First-principles data

With HSE06 on r2SCAN+rVV10 geometries, we obtain for a free-standing (100) film of 6 cation layers cut from cubic (Fm-3m) ZrO2 (with 2 H2O taken up on each face per 26 Å² cell) (remark: not checked against measurements) a ΔE_bulk of the parent phase relative to the m-phase (P21/c) of 169.9 meV per cation. Calculations on a vacuum-separated Hf0.5Zr0.5O2 (100) slab containing 3 cation planes and constructed from the non-centrosymmetric orthorhombic structure (space group Pca2_1) (c-axis polarization, alternating hafnium and zirconium planes, uncovered surfaces) with PBEsol on r2SCAN+rVV10 geometries (remark: not checked against measurements) yield a ΔE_bulk of the parent phase relative to the m-phase (P21/c) of 55.2 meV per cation.